Simulation summary

## monoclinic AsP3S6 (P21/m)
HSE06+D3 results
calculated band gap: 3.04 eV

## trigonal Tm7P3S6 (P-31m)
r2SCAN results
electronic permittivity by r2SCAN: 7.91

## CuAsSe (Pbcn), (100) surface
r2SCAN results
surface energy: 0.35 J/m2

## orthorhombic CdMg2S3 (Cmc21), (3 1 0) face
r2SCAN+rVV10 results
surface energy: 0.66 J/m2

## triclinic Ca3V12O32B (P1)
HSE06 results
density: 3.17 g/cm³

## cubic CuCsTe (P213)
r2SCAN+rVV10, with faces that a learned potential relaxed and DFT didn't results
formation energy of a 5 nm particle, from slabs that a learned potential relaxed and DFT didn't: -0.591 eV per atom

## trigonal Zn2Ca5Sr2As2Se6 (P-3m1)
G₀W₀@r2SCAN (with r2SCAN's spin-orbit coupling added) results
calculated least direct gap by G0W0 with spin-orbit coupling: 1.71 eV
calculated excess of the least direct gap over the band gap by G0W0 with spin-orbit coupling: 0.00 eV

## orthorhombic Rh3SbTe2 (Cmcm), (0 1 0) face
r2SCAN results
remark: on the second side of (010), next to Rh
energy of H2's fragments side by side in r2SCAN: -0.12 eV

## beta-GaS (P63/mmc)
rev-vdW-DF2 results
density: 3.85 g/cm³
energy above competing phases: -91 meV/atom
experimental value: density = 3.86 g/cm³ (298 K)

## trigonal AuBiS2 (P3121)
r2SCAN+rVV10 results
magnetic moment: 0.00 μB/atom

## Pt5SiSb (P4/mmm)
r2SCAN results
bulk modulus: 211 GPa

## ErBO3 (C2/c), interstitial H
the study of a defect (r2SCAN, against HSE06's band edges) results
defect's formation energy in mid-gap, under the growth that favours it: 1.93 eV

## Mg6CoO7 (R-3)
HSE06 results
formation energy: -2.61 eV/atom

## monoclinic Zn2CdMg2S5 (P21)
HSE06 results
calculated least direct gap: 3.56 eV

## hexagonal TaZrN2 (P63/mmc), (10-13) face
r2SCAN results
surface energy: 1.80 J/m2

## rhombohedral MoLaN3 (R3c)
HSE06 results
calculated least direct gap: 2.35 eV
calculated band gap with spin-orbit coupling: 1.92 eV

## hexagonal Zn9Ir2Ru (P63/mmc), (0001) face
PET-MAD results
adsorption energy of whole CH4 by a learned potential, which relaxed the structures: -0.18 eV

## monoclinic Pd7AgO12 (P2/m), (0 0 1) face
r2SCAN results
surface energy: 1.29 J/m2

## monoclinic W2Ti7C6Sb2 (C2/m)
PBEsol results
calculated band gap: 0.00 eV

## tetragonal Al2Sr2S5 (P41212), (1 0 0) face
r2SCAN results
surface energy: 0.45 J/m2

## tetragonal Ga13Cs3As10 (P42/mmc)
r2SCAN results
volume: 24.4 Å³/atom

## tetragonal BeTl3Cl5 (I4/mcm)
the study of doping limits (r2SCAN+rVV10, against HSE06's band edges) results
n-type doping limit below the conduction-band bottom: 1.26 eV
p-type doping limit above the valence-band top: 0.62 eV

## orthorhombic GaLuBaO2S2 (Pnma)
r2SCAN+rVV10 results
calculated band gap: 2.93 eV

## orthorhombic TaAuS3 (Cmcm)
HSE06 results
calculated least direct gap: 0.59 eV

## orthorhombic PbO (lead monoxide) (Pnma)
r2SCAN+rVV10 results
shear modulus: 10 GPa
Young's modulus: 27 GPa

## monoclinic TiSi39C40 (Cm), (0 2 1) face
r2SCAN results
remark: may be polar
surface energy: 3.52 J/m2

## monoclinic Ir2La2BaH12Te (C2/m), Ca replacing La (Ca_La)
the study of a defect in HSE06 (on r2SCAN's structures) results
defect's donor level by HSE06, below the conduction-band bottom: 2.28 eV
defect's acceptor level by HSE06, above the valence-band top: 0.10 eV
defect's deepest level by HSE06, from the nearer band edge: 0.10 eV

## monoclinic SnPbCl2F4 (Cm)
r2SCAN+rVV10 results
density: 5.16 g/cm³
energy above competing phases: 13 meV/atom
cohesive energy: 3.84 eV/atom

## orthorhombic ZrBe4N4 (Pnma)
r2SCAN results
density: 3.90 g/cm³
cohesive energy: 5.69 eV/atom

## Mn4Co4Ni4GeSi3 (Cmmm)
r2SCAN results
largest atomic moment: 3.48 μB
magnetisation: 1.36 T
size of the spin polarisation at Fermi level: 33 %
lead of parallel spins over the best other order: 85 meV per magnetic atom

## tetragonal Al44MgThSi14 (P4)
r2SCAN results
density: 3.20 g/cm³
energy above competing phases: 174 meV/atom
cohesive energy: 3.71 eV/atom
states at Fermi level: 0.37 per eV per atom

## monoclinic SnSrSe2 (C2/m), (0 0 1) face
r2SCAN+rVV10 results
surface energy: 0.42 J/m2